Simulation summary

* L12 VRh₃: PBEsol B_0 288 GPa
* cubic intermetallic LaNi₄In (space group No. 216): HSE06 B_0 125 GPa
* tetragonal intermetallic Mg₈Ir₂MnCu (space group No. 89): SevenNet-0 (machine-learned potential) (remark: not the ground state) B_0 52 GPa
* tetragonal intermetallic Ni₂AuZn₃ (space group No. 123): HSE06 B_0 136 GPa
* tetragonal lithium bismuth sulfide (Li₃BiS₄) (space group No. 121): PBEsol B_0 30 GPa
* rhombohedral intermetallic Zr₂AgAl₃ (space group No. 166): EAM (force field) B_0 113 GPa
* hexagonal La₂Cu₂GeSn (space group No. 187): PET-OMAD-S (machine-learned potential) B_0 69 GPa
* rhombohedral Mg₂CdTeO₆ (space group No. 146): PBEsol B_0 135 GPa